{"formula": "Na2BaMn(PO4)2", "sg": "P-3m1", "xc": "r²SCAN+U", "net magnetic moment [μB/atom]": 0.0}
{"formula": "AgFe(CO3)2", "sg": "R-3", "xc": "r²SCAN+U", "net magnetic moment [μB/atom]": 0.0}
{"formula": "SrVF6", "sg": "P-1", "xc": "r²SCAN+U", "net magnetic moment [μB/atom]": 0.1}
{"formula": "TiWO4", "sg": "Cmmm", "xc": "r²SCAN+U", "net magnetic moment [μB/atom]": 0.0}
{"formula": "Cu2CoSiO5", "sg": "C2/m", "xc": "r²SCAN+U", "net magnetic moment [μB/atom]": 0.0}
{"formula": "Ca3IrO6", "sg": "P2_1/c", "xc": "r2SCAN", "net magnetic moment [μB/atom]": 0.0}
{"formula": "EuCu4P3", "sg": "P4/mmm", "xc": "r2SCAN", "net magnetic moment [μB/atom]": 0.8}
{"formula": "ScV2O6", "sg": "Cm", "xc": "r²SCAN+U", "net magnetic moment [μB/atom]": 0.1}
{"formula": "CrVAsO6", "sg": "P42nm", "xc": "r²SCAN+U", "net magnetic moment [μB/atom]": 0.0}
{"formula": "AgSO4·H2O", "sg": "P-1", "xc": "r2SCAN", "net magnetic moment [μB/atom]": 0.0}
{"formula": "Y3MoO6", "sg": "R-3", "xc": "r²SCAN+U", "net magnetic moment [μB/atom]": 0.0}
{"formula": "MnBr2", "sg": "P-3m1", "xc": "r²SCAN+U+rVV10", "net magnetic moment [μB/atom]": 0.0}
{"formula": "V3O7", "sg": "C2/c", "xc": "r²SCAN+U", "net magnetic moment [μB/atom]": 0.1}
{"formula": "VCl3", "sg": "P-1", "xc": "r²SCAN+U+rVV10", "net magnetic moment [μB/atom]": 0.0}
{"formula": "Ba5PN5", "sg": "C2/m", "xc": "r2SCAN", "net magnetic moment [μB/atom]": 0.0}
{"formula": "spinel MgCr2O4", "xc": "r²SCAN+U", "net magnetic moment [μB/atom]": 0.0}